{"formula": "CS2O3F2", "sg": "No. 152", "xc": "r2SCAN+D4", "shear modulus [GPa]": 11, "Young's modulus [GPa]": 26}
{"formula": "GdCo2Ni2B", "sg": "Cmm2", "case": "(010) surface", "xc": "r2SCAN", "surface energy [J/m2]": 2.08}
{"formula": "CsBrF6", "sg": "No. 148", "xc": "the RPA on formation and cohesion (on r2SCAN's orbitals)", "formation energy by the RPA [eV per atom]": -1.40}
{"formula": "Zr2Se3", "sg": "No. 12", "xc": "r2SCAN", "bulk modulus [GPa]": 71}
{"formula": "Sr4CaCl10", "sg": "No. 71", "xc": "HSE06", "calculated band gap [eV]": 6.61}
{"formula": "Co13Pt3", "sg": "No. 38", "case": "double counting: fixed, kelvin: 600", "xc": "r2SCAN+DMFT at 600 K with a fixed double counting", "magnetic ions' share of the states at the poorer edge of the gap by DMFT, taken as 0 if there is no gap or a wide band sets it [%]": 0.00}
{"formula": "Li2HgGeSe2S2", "sg": "C2", "xc": "r2SCAN", "calculated band gap [eV]": 1.71}
{"formula": "Al5O3N3", "sg": "No. 25", "xc": "HSE06", "calculated least direct gap [eV]": 5.18}
{"formula": "Ca(H2PO4)2·H2O", "sg": "No. 2", "experiment": "density = 2.23 g/cm³ (triclinic)", "xc": "HSE06+D3", "calculated least direct gap [eV]": 7.59, "density [g/cm³]": 2.28, "energy above competing phases [meV/atom]": -1}
{"formula": "Ba2CdS3", "sg": "No. 62", "xc": "r2SCAN+rVV10", "magnetic moment [μB/atom]": 0.00}
{"formula": "AsTe5", "sg": "No. 164", "case": "NM calculation", "xc": "r2SCAN+rVV10", "calculated band gap [eV]": 0.00}
{"formula": "CsGd2CuTe4", "sg": "No. 12", "xc": "HSE06", "calculated least direct gap [eV]": 1.07}